First-principles data

According to TM, K2HfH6 in P-62m, hexagonal has a computed band gap of 4.0 eV.
At the DFT-LDA level, 3R-WS2 (-1.2% (0001) biaxial strain) shows a computed lowest direct bandgap of 2.023 eV. In the lab, unstrained WS2 (3R, R3m) shows a smallest direct gap of 2.06 eV (77 K, A exciton transition energy, exciton binding not added).
At the DFT-LDA level, CSi5 in P2/m, monoclinic shows a V/N of 16 Å3/atom.
According to DFT (PBEsol), Cs2TlVSe4 in I-42m (at 1 GPa) has a lowest zone-center optical phonon frequency (negative if imaginary) of 33.74 cm⁻¹, an orientationally averaged electronic relative permittivity ε_r,∞ of 6.415 and an orientationally averaged refractive index in the long-wavelength limit of 2.533.
At the evGW@r2SCAN level, GaAl4P2As3 in Imm2 shows a computed band gap of 2.1 eV.
At the r2SCAN meta-GGA level, NbS in P-6m2, hexagonal shows a ρ_ab (phonon-limited, 300 K) of 23.57 μΩ cm, a ρ_c (phonon-limited, 300 K) of 13.04 μΩ cm, a dimensionless electron–phonon coupling λ_el-ph of 0.604 and an electron mean free path λ (300 K) of 4.606 nm.
At the HSE06 hybrid DFT level, Cd2ScBiO6 in R3, rhombohedral shows a computed band gap of 2.8 eV.
According to DFT (PBEsol), ZrTi5W2Zn4 in I4/mmm has a ΔH_f of -0.2 eV per atom.